First-principles data

* low-density amorphous InGaZnO4 (5.53 g/cm³), O atom (bonded to 3 In and 1 Zn; 3.81 Å from the defect) at an O vacancy holding one H (charge -1; as H on metal; the missing O was bonded to 4 In; nearest metals In at 1.9 Å, In at 2.0 Å, In at 2.5 Å, In at 2.7 Å and Ga at 3.6 Å): r²SCAN (remark: such values missed their lab check; a learned potential made the glass; metals trap two of the electrons, and in HSE06 such forms are almost never as stable as charge +1; includes a lasting rearrangement of the glass) quadrupole coupling C_Q of ¹⁷O 1.05 MHz, field-gradient asymmetry η 0.46